r2SCAN+rVV10 predicts that the reaction B2H6(g) → BH3* + BH3(g) (dissociative adsorption) at two bonded surface atoms (bare Si and bare Si) on otherwise hydrogen-terminated Si(110) surface (surface cell area 1.25 nm²) has a ZPE shift of the initial-state adsorption energy (before reaction) of 0.03 eV and a change in zero-point energy from the separated reactants to the separated products of -0.18 eV.